Simulation summary

Q: What does MACE-MPA-0+D3(BJ) (machine-learned potential) give for orthorhombic AlGa3As2Sb2 (Pmm2, #25) (under biaxial strain of +0.8% in the (100) plane)?
A: The lowest optical phonon frequency at Γ (imaginary shown as negative) is 53.12 cm-1.

Q: What does GGA-PBEsol give for tetragonal AuRu2Ca3 (P4/mmm, #123)?
A: The lowest optical phonon frequency at Γ (imaginary shown as negative) is 53.61 cm-1.